Calculated properties

Formula & Space group & Method & Calculated density [g/cc] & Energy relative to competing phases [meV atom⁻¹] \\
\hline
Sb2Se2S & R-3m & rev-vdW-DF2 & 5.51 & -2 \\